polar orthorhombic (Pca21) Hf0.5Zr0.5O2, (011) film at +2% biaxial strain, one quasi-random Hf16Zr16O64 cell, single domain, axis 1 the long one and 3 along the polarization as counted from fluorite by DFT (LDA) (remark: not checked against measurements) → elastic modulus C11 341 GPa, elastic modulus C22 373 GPa, elastic modulus C33 368 GPa, elastic modulus C23 119 GPa, elastic modulus C13 98 GPa, elastic modulus C12 130 GPa
OSG network (SiCOH) of composition Si30C10O55H30 with a third as many CH3 groups as silicon atoms, one Kr atom, at one cell's lowest site, centred 3.23 Å from the nearest atom of the undisturbed glass, closest contact Kr to H 3.25 Å by PBE0-D3(BJ) on r2SCAN+rVV10 geometries (remark: not checked against measurements; the glass is a bond-switching model) → incorporation energy relative to the isolated gas species (negative if bound) -0.29 eV
HF/porous h-BN (one molecule, free-standing monolayer, one six-atom ring removed, one H on each of the 6 pore-edge atoms), at the transition state for passing through by HSE06-D3(BJ) on r2SCAN+rVV10 geometries → theoretical Γ–Γ electronic gap with 72 membrane atoms per supercell 5.38 eV
180° DW on (11-20) in wurtzite-type Al0.917Sc0.042Y0.042N, the armchair inversion boundary, one random arrangement of 240 sites by r2SCAN+rVV10 → avg. Al bond length, mid-domain 1.898 Å, avg. Sc bond length, mid-domain 2.054 Å, avg. Y bond length, mid-domain 2.186 Å, mean bond length of Al at the wall 1.891 Å, mean bond length of Sc at the wall 2.047 Å, mean bond length of Y at the wall 2.224 Å
Mo(NH)Br4* → MoBr4* + NH* on the Mo/N-terminated β-Mo2N(001) surface by harmonic transition-state theory on RPBE//rev-vdW-DF2 (remark: further bonds break past the saddle) → log10(k_1/s⁻¹), forward step, T = 200 °C 0.1, log10(k_1/s⁻¹), forward step, T = 300 °C 2.6, log10(k_1/s⁻¹), forward step, T = 400 °C 4.3, base-10 logarithm of the per-site reverse rate constant in s⁻¹ at 300 °C and unit coverages -1.4
AsCl(NCO) + Cl⁻ channel of DEA to gaseous AsCl2(NCO) by B2GP-PLYP-D3(BJ)//ωB97X-D3(BJ) (remark: not checked against measurements) → thermochemical reaction threshold ΔE(0 K) -0.37 eV
non-crystalline In-Ga oxide of metal composition In:Ga = 1:1, In atom (with a share of the trapped electrons; neighbours O at 2.08, 2.14, 2.17 and 2.50 Å; nearest metal Ga at 2.55 Å; 2.19 Å from the defect) at an O vacancy (charge 0; the missing O was bonded to 1 In and 2 Ga; nearest metals Ga at 1.6 Å, In at 2.2 Å, Ga at 3.1 Å, Ga at 3.7 Å and In at 3.8 Å) by LAK ΔSCF on r2SCAN geometries (remark: not checked against measurements; a learned potential made the glass) → In 3d core-level shift (CLS) from the mean In binding energy in the pristine film -0.51 eV
reaction 3 Mo(PF3)6(g) + 2 Si2Cl6(g) → Mo3Si(s) + 3 SiCl4(g) + 18 PF3(g) by RPBE//rev-vdW-DF2 (remark: this method missed its lab check, putting depositions too far uphill) → reaction energy without zero-point or thermal corrections 4.07 eV, Δ_rG at 200 °C, p_i = 1 bar for every gas -9.64 eV, Δ_rG at 300 °C, p_i = 1 bar for every gas -12.21 eV, Δ_rG at 400 °C, p_i = 1 bar for every gas -14.73 eV
amorphous mixed oxide of indium, gallium and zinc in the atomic proportions 2:3:1, O atom (bonded to 3 In and 1 Ga at 1.94 to 2.33 Å), defect-free, quenched sample 2 by DFT-r2SCAN (remark: such values missed their lab check; a learned potential made the glass; the sign means little, as η is near 1) → ¹⁷O quadrupole coupling C_Q (eQV_zz/h) -2.11 MHz, electric field gradient asymmetry parameter 0.91
SiO2 on Si0.5Ge0.5(001) strained to Si, Si dangling bond (backed by two Si and one Ge, a model of the Pb1 centre) near the interface, 1.0 Å into the Si0.5Ge0.5 from interface 1, total charge +1, reaction: Si-H → bare Si + H in a nearby bond by HSE06 + transition-state theory with a kT/h prefactor (remark: one path at one site in one model; this method missed its lab check) → log10 of the backward rate constant in s⁻¹, including ZPE correction, at 125 °C 6.1, log10 of the backward rate constant in s⁻¹, including ZPE correction, at 400 °C 9.1
single gas-phase pair of neutral C and Tl atoms, lowest electronic state found, classical scattering by the repulsive part of the potential, Tl striking C at rest, by laboratory energy by scalar-relativistic r2SCAN (remark: not checked against measurements) → nuclear stopping power per unit atomic number density at 1802 eV 554 eV Å², nuclear stopping power per unit atomic number density at 5405 eV 982 eV Å², nuclear stopping power per unit atomic number density at 18016 eV 1640 eV Å², nuclear stopping power per unit atomic number density at 54048 eV 2280 eV Å²
bare Ru(0001) surface, tricarbonyl(trimethylenemethane)ruthenium adsorbed on a full inhibitor layer of C6H6 (bound by C6H6 → C6H6*; 2.5 per nm²), less one molecule per cell,, 1.57 nm² cell by optB88-vdW//r2SCAN+rVV10 (remark: not checked against measurements) → molecular ΔE_ads (negative for binding) -3.44 eV